Simulation summary

crystal & case & method & remark & ionisation energy change ΔIE from the bare film (bulk band-edge reference, two-face average) [eV] \\
\hline
a free-standing (011) film of 8 cation layers cut from polar orthorhombic (Pca21) ZrO2 & polar axis c, with 1 × (O replaced by N on the positive face and H⁺ added on the negative face) per 38 Å² cell & HSE06 on r²SCAN+rVV10 geometries & not checked against measurements; the bare film is only metastable; sensitive to the arrangement of H & -0.02 \\